PBEsol gives hexagonal-diamond Ge [P63/mmc] (at 1.5 GPa) a bulk modulus B of 74 GPa. Experiment gives Ge (diamond, Fd-3m) at ambient pressure a bulk modulus of 75 GPa (single crystal, adiabatic).
PET-OMAD-S (machine-learned potential) gives trigonal YScN2 [P3m1] a bulk modulus B of 139 GPa.
PBEsol predicts that tetragonal ZrTiNi2Sn2 [P-4m2] has a bulk modulus B of 135 GPa.
r2SCAN gives tetragonal WTaGe2Si2 [P4mm] a bulk modulus B of 192 GPa.
PET-OMAD-S (machine-learned potential) predicts that antifluorite Na2S [Fm-3m] has a bulk modulus B of 28 GPa. In experiments on it, the bulk modulus is 49.4 GPa (antifluorite).
PET-OMAD-S (machine-learned potential) predicts that niccolite (NiAs) (at 8 GPa) has a bulk modulus B of 180 GPa.
MACE-MPA-0 (machine-learned potential) gives tetragonal YScIn2N4 [I-4m2] a bulk modulus B of 169 GPa.
PET-OMAD-S (machine-learned potential) predicts that hexagonal YZr3B8 [P6/mmm] has a bulk modulus B of 211 GPa.